Calculated properties

Within r2SCAN, Cu (fcc) sigma-3 (112)[1-10] symmetric tilt grain boundary containing Nb (substituting on the most compressed Cu site, one solute atom per 0.63 nm²) (remark: this method missed its lab check) is found to have a segregation energy ΔE<sub>seg</sub> from a bulk Cu substitutional site (negative if bound) of 0.39 eV.
Mn at the coherent Cu(111)/bilayer h-BN interface (most stable interstitial site that displaces no host atom, one solute atom per 0.66 nm², matched at 1:1 surface cells, rotated by 0°, BN strained by 0.7% and 0.7%) was studied in r2SCAN+rVV10 (remark: not checked against measurements; an idealized interface, with no sites tried inside the BN), where its segregation energy ΔE<sub>seg</sub> from a bulk Cu substitutional site (negative if bound) equals 1.43 eV.
Within PBEsol, Ir at the Cu(111)/bcc Ta(110) coincidence interface (one solute atom per 0.78 nm², matched at 14:10 surface cells, rotated by 10.2°, Ta strained by 3.1% and -2.7%) (remark: not checked against measurements; an idealized interface, with no sites tried inside the Ta) is found to have an energy change on moving the solute from a substitutional site in bulk Cu to the most stable segregation site of -1.13 eV.
Within r2SCAN, P at the coincidence interface of Cu(111) with Ti-terminated TiN(111) (substituting for Cu 1.1 Å from the interface plane, one solute atom per 0.66 nm², matched at 4:3 surface cells, rotated by 30°, TiN strained by -2.4% and -2.4%) (remark: not checked against measurements; an idealized interface, with no sites tried inside the TiN) is found to have a segregation energy ΔE<sub>seg</sub> from a bulk Cu substitutional site (negative if bound) of -0.92 eV.
Ge at the Cu(111)‖3C-SiC(111) coincidence interface, SiC being Si-terminated (one solute atom per 0.72 nm², matched at 13:9 surface cells, rotated by 13.9°, SiC strained by -1.4% and -1.4%) was studied in RPBE (remark: not checked against measurements; an idealized interface, with no sites tried inside the SiC), where its energy change on moving the solute from a substitutional site in bulk Cu to the most stable segregation site equals -0.38 eV.
Within r2SCAN, W at the coincidence interface of Cu(111) with Ti(0001) (one solute atom per 0.66 nm², matched at 4:3 surface cells, rotated by 30°, Ti strained by -0.6% and -0.6%) (remark: not checked against measurements; an idealized interface, with no sites tried inside the Ti) is found to have an energy change on moving the solute from a substitutional site in bulk Cu to the most stable segregation site of -0.85 eV.